r²SCAN on r²SCAN+rVV10 geometries gives a surface O atom (bonded to 3 Hf, and to Zn of the adsorbate; 1.6 Å below the adsorbate-free surface's top heavy atom) beside intact adsorbed ZnEt2 on monoclinic HfO2(-111) hydroxylated to 2.3 bridged and 2.3 terminal OH groups/nm² (adsorption density 0.76 nm⁻²) a Bader charge of O (ground state) of -1.34 e and a Bader charge of O (with the core hole, counting its charge) of -0.83 e.
DFT (r2SCAN) predicts that Ge on Si's site next to a vacancy of Si in α-quartz SiO2 (P3221) (charge 0) has a Bader charge of O (one atom 4.2 Å from the defect's centre) of -1.63 e, a Bader charge of O (one atom 4.3 Å from the defect's centre) of -1.62 e, a Bader charge of Si (one atom 4.4 Å from the defect's centre) of 3.26 e, a Bader charge of Si (one atom 4.6 Å from the defect's centre) of 3.25 e and a Bader charge of Si (one atom 5.2 Å from the defect's centre) of 3.26 e.
DFT (r2SCAN) gives a C substitutional on Al adjacent to a Cl substitutional on O in sapphire (Al2O3) (charge +2, atom: O with 1 C at 1.30 Å and 2 Al at 1.97 to 2.06 Å, 1.3 Å from the defect) a Bader charge of O (ground state) of -1.36 e and a change in the Bader charge of O (from the perfect crystal) of 0.31 e.